Simulation summary

When a neutral vacancy on the selenium sublattice in Zn₂SiSe₄ in I4̄ (in the selenium-rich limit) is calculated with HSE, the ΔEf is 2.84 eV.

We ran r²SCAN+rVV10 on scheelite-type YVO₄ and found that its formation energy from the elements is -3.33 eV/atom.

We ran HSE on Cs2AgF4 in Cmce and found that its theoretical Eg^dir is 2.88 eV.

We ran r²SCAN on Ho₈Pd₂₀Ga₄₂H in P1 (spin-paired calculation) and found that its formation energy from the elements is -0.65 eV/atom.

When PtTe₂Cl₆ in P1̄ is calculated with r²SCAN+rVV10, the average volume per atom is 28.1 Å³/atom.

We ran r²SCAN on BiMgS2Br in C2/m and found that its average volume per atom is 24.1 Å³/atom.

We ran r²SCAN on TiSi₂O₆ in C2 and found that its EST (hole) is 0.518 eV and its depth of the hole polaron level is 1.61 eV.

When Ag₂MgSnSe₄ in I4̄2m is calculated with r²SCAN+rVV10, the formation energy from the elements is -0.55 eV/atom.

When interstitial copper in tungstenite (WS₂) in P6₃/mmc is calculated with a hydrogen-like model (on r²SCAN+rVV10's band mass) (remark: a hydrogen-like estimate), the HSE06 donor ionization energy is 0.08 eV and the deepest defect level from the nearest band edge (HSE06) is 0.08 eV.

We ran r²SCAN+rVV10 on MgGeAs₂ (110) in I4̄2d and found that its CBM depth below vacuum (semi-local functional) is 3.95 eV and its semi-local DFT ionization potential (IP) is 5.21 eV.

We ran HSE on CdS₂O₆F₂ in P3̄ and found that its theoretical Eg is 6.56 eV.

We ran r²SCAN on TcFe₄ (011) in Fmmm and found that its WF is 4.31 eV.

We ran r²SCAN+D3 on HgBeTe₂ (110) in I4̄2d and found that its semi-local DFT ionization potential (IP) is 5.23 eV and its CBM depth below vacuum (semi-local functional) is 3.76 eV.

When Sr₂GaSe₄ in P2₁/c is calculated with r²SCAN+rVV10, the formation energy from the elements is -1.61 eV/atom.

We ran r²SCANh on Zn₈Ga₁₆Ge₇N₃₂Te in I4̄2m (spin-paired calculation) and found that its mass per unit volume is 6.16 g cm⁻³.

When VTeS in C2/m is calculated with r²SCAN+rVV10, the formation energy from the elements is -0.80 eV/atom.

When the (10-12) surface of MnAs2O6 in P-31m is calculated with r²SCAN, the E_surf is 0.88 J/m^2.

When α-Si₃N₄ (0001) in P31c is calculated with band alignment in G0W0 (on r²SCAN's bands), the ionisation energy of the most stable surface (G₀W₀) is 8.40 eV and the depth of the G0W0 conduction band minimum below the vacuum level at the most stable surface is 1.39 eV. Measurements on Si3N4 (amorphous) find an electron affinity of 2.1 eV.

We ran r²SCAN+rVV10 on Nd₂SiS (111) in Cmcm and found that its E_surf is 1.01 J/m^2.

When Hg₂₇S₂₆Cl in F4̄3m is calculated with HSEsol, the formation energy from the elements is -0.27 eV/atom.

We ran r²SCAN on Ti₆Fe₇Al₁₇ in Fm3̄m and found that its formation energy from the elements is -0.38 eV/atom.

We ran HSE on Cs₁₂SrHg₁₁Sb₁₂Se₃₆ in Cm and found that its theoretical Eg^dir is 2.02 eV, its theoretical band gap with SOC is 1.90 eV, its mass per unit volume is 5.37 g cm⁻³ and its energy above the convex hull of competing phases is 49 meV per atom.

When CaInBr₃ in Cmcm is calculated with G0W0 from r²SCAN, the theoretical fundamental band gap from G₀W₀ is 4.94 eV.

When Sr₃Pt₂Cu (101) in Pnma is calculated with RPBE, the Ead of N using RPBE is 0.81 eV.

When OsSbTe in P2₁/c is calculated with r²SCAN, the average volume per atom is 22.6 Å³/atom.

When the (010) surface of Ti7GeO16 in P1 is calculated with r²SCAN, the E_surf is 1.16 J/m^2.

We ran r²SCAN on Gd₂Al₃ (331) in Fdd2 (remark: on the second side of (331), O next to Gd, H to Al and Gd) and found that its r2SCAN dissociative adsorption energy of H₂O (adjacent fragments) is -2.84 eV.

When GdBiS3 in R3c is calculated with r²SCAN, the formation energy from the elements is -1.35 eV/atom.

We ran r²SCAN on NbMnP (210) in Pnma and found that its E_surf is 1.79 J/m^2.

When CaZnPb in P63/mmc is calculated with r²SCAN, the average volume per atom is 26.2 Å³/atom.

When TiSn₁₅S₃₂ in R3̄m is calculated with r²SCANh, the formation energy from the elements is -0.54 eV/atom.

When FeGaTeO₆ in P3̄1c is calculated with r²SCANh, the average volume per atom is 10.4 Å³/atom.